With WC, we obtain for Al2InB3SbAs5 (No. 8) (remark: doubtful: it includes the strain energy of another functional's geometry) an enthalpy of mixing ΔH_mix from the Cm end members Al2InB3Sb6 and Al2InB3As6 of -35.56 meV per atom.